r2SCAN meta-GGA gives AcGaHfO5 [No. 15] an electron density-of-states effective mass of 0.40 m₀, a N_c at room temperature of 6.3e+18 cm⁻³, a CB1–CB2 separation of 0.97 eV, a m_h of 2.9 m₀, a valence-band density-of-states effective mass of 7.3 m₀ and a N_V (300 K) of 5e+20 cm⁻³.

r2SCAN meta-GGA gives Ag2MgO4 [No. 88] an electron density-of-states effective mass of 2.1 m₀, a N_c at room temperature of 7.4e+19 cm⁻³, a CB1–CB2 separation of 0.69 eV, a m_h of 5.6 m₀, a valence-band density-of-states effective mass of 12 m₀ and a N_V (300 K) of 1.1e+21 cm⁻³.

r2SCAN meta-GGA predicts that Ba2PaO3N [Immm] has an electron density-of-states effective mass of 0.59 m₀, a N_c at room temperature of 1.1e+19 cm⁻³, a CB1–CB2 separation of 0.19 eV, a m_h of 1.0 m₀, a valence-band density-of-states effective mass of 2.8 m₀ and a N_V (300 K) of 1.2e+20 cm⁻³.

r2SCAN meta-GGA gives ordered LaGa0.125Al0.875O3 [No. 221] an electron density-of-states effective mass of 0.92 m₀, a N_c at room temperature of 2.2e+19 cm⁻³, a CB1–CB2 separation of 0.00 eV, a m_h of 1.6 m₀, a valence-band density-of-states effective mass of 7.0 m₀ and a N_V (300 K) of 4.7e+20 cm⁻³.

r2SCAN+rVV10 predicts that ordered Cs0.5Li0.5HgBr3 [No. 148] has an electron density-of-states effective mass of 0.54 m₀, a N_c at room temperature of 9.8e+18 cm⁻³, a CB1–CB2 separation of 0.69 eV, a m_h of 3.0 m₀, a valence-band density-of-states effective mass of 10 m₀ and a N_V (300 K) of 8.1e+20 cm⁻³.

r2SCAN+rVV10 gives C22H28I2N4O2PtS2 [P-1] an electron density-of-states effective mass of 6.0 m₀, a N_c at room temperature of 3.7e+20 cm⁻³, a CB1–CB2 separation of 0.01 eV, a m_h of 21 m₀, a valence-band density-of-states effective mass of 12 m₀ and a N_V (300 K) of 1e+21 cm⁻³.

r2SCAN meta-GGA gives Sr3Al2MoO9 [No. 164] an electron density-of-states effective mass of 2.6 m₀, a N_c at room temperature of 1e+20 cm⁻³, a CB1–CB2 separation of 0.07 eV, a m_h of 1.6 m₀, a valence-band density-of-states effective mass of 1.9 m₀ and a N_V (300 K) of 6.5e+19 cm⁻³.

r2SCAN meta-GGA predicts that Rb2MgHF3 [No. 71] has an electron density-of-states effective mass of 0.80 m₀, a N_c at room temperature of 1.8e+19 cm⁻³, a CB1–CB2 separation of 1.26 eV, a m_h of 2.5 m₀, a valence-band density-of-states effective mass of 4.7 m₀ and a N_V (300 K) of 2.5e+20 cm⁻³.

r2SCAN meta-GGA gives Na2LiGaAs2 [No. 64] an electron density-of-states effective mass of 0.17 m₀, a N_c at room temperature of 1.7e+18 cm⁻³, a CB1–CB2 separation of 0.28 eV, a m_h of 0.59 m₀, a valence-band density-of-states effective mass of 1.0 m₀ and a N_V (300 K) of 2.6e+19 cm⁻³.

r2SCAN meta-GGA predicts that CuAlF6 [No. 148] has an electron density-of-states effective mass of 17 m₀, a N_c at room temperature of 1.7e+21 cm⁻³, an energy of the next same-spin conduction band above the lowest conduction band of 0.00 eV, a m_h of 7.7 m₀, a valence-band density-of-states effective mass of 16 m₀ and a N_V (300 K) of 1.6e+21 cm⁻³.

r2SCAN+rVV10 predicts that In2Ta3Cl9 [No. 12] has an electron density-of-states effective mass of 4.6 m₀, a N_c at room temperature of 2.5e+20 cm⁻³, a CB1–CB2 separation of 0.01 eV, a m_h of 1.7 m₀, a valence-band density-of-states effective mass of 1.5 m₀ and a N_V (300 K) of 4.8e+19 cm⁻³.

r2SCAN+rVV10 predicts that C5H10N2O7P2 [No. 2] has an electron density-of-states effective mass of 10 m₀, a N_c at room temperature of 8.1e+20 cm⁻³, a CB1–CB2 separation of 0.00 eV, a m_h of 6.7 m₀, a valence-band density-of-states effective mass of 5.1 m₀ and a N_V (300 K) of 2.9e+20 cm⁻³.